In2 Pb1 [Fm-3m] by DFT-PBEsol -> lowest ω_opt(Γ) (< 0 if imaginary) 81.38 cm-1
C1 Ti1 W1 [P3m1] by PET-MAD-S 1.6 (machine-learned potential) -> lowest ω_opt(Γ) (< 0 if imaginary) 171.2 cm-1